Computed values

rev-vdW-DF2 gives SiF4/HfSi(210) (Si termination, lattice parameters b < c < a) (remark: this method missed its lab check on binding energies) a G_ads (harmonic), 10 Pa, 200 °C of 0.74 eV, a G_ads (harmonic), 10 Pa, 300 °C of 0.95 eV and a G_ads (harmonic), 10 Pa, 400 °C of 1.16 eV.